## Si(100)-(2×1), with one NH2 and one H on each dimer, and every NH2 on the same side of the row, band of the antisymmetric N-H stretch of NH2 bonded to Si (the lower in wavenumber of 2 such; one mode per cell) at the reacting site after the step N-H* + MoO2Cl2 → N-MoO2Cl* + HCl, 1.2 nm² cell
rev-vdW-DF2 results
remark: the product may have lower forms
average length of the stretching bonds: 1.025 Å